| crystal | space group | system | functional | result |
|---|---|---|---|---|
| IrMo3Pt2 | P2/m | (100) surface, 9.7 Å thick film | PBEsol | electronic DOS in a window of about ±0.2 eV centered on the Fermi energy 0.812 states/eV per atom |
| C2La6N | C2/m | (010) surface, 5.5 Å thick film | PBEsol | WF 2.58 eV |